Calculated properties

formula	symmetry	method	result	experiment
ε-FeO(OH)	Pmn21	r²SCAN+U	shear modulus 91 GPa; Young's modulus 226 GPa	-
monoclinic Na2CuV2F14	C2	r²SCAN+U+rVV10	largest atomic moment 0.73 μB; magnetisation 0.00 T; lead of parallel spins over the best other order -83 meV per magnetic atom	-
ZnMnCrO4	P43	DFT-r2SCAN	density 5.37 g/cm³; cohesive energy 4.90 eV/atom	ZnMnCrO4 (I41/amd): density = 5180 kg/m³
CaMgSi	Pnma	LAK	density 1.96 g/cm³; energy above competing phases 137 meV/atom	-
tetragonal Cs3YF6	I4/mmm	DFT-HSE06	calculated least direct gap 7.32 eV	-
La2CrVO6	P21/c	DFT-r2SCAN	density 6.65 g/cm³; energy above competing phases 2 meV/atom; cohesive energy 6.54 eV/atom	-
tetragonal Fe2BeSi2	P4/mmm	r²SCAN+rVV10	largest atomic moment 1.35 μB; magnetisation 0.00 T; size of the spin polarisation at Fermi level 0.0 %; lead of parallel spins over the best other order -23 meV per magnetic atom	-
cubic K3Au3Bi2	I-43m	r²SCAN+rVV10	volume 29.9 Å³ per atom	-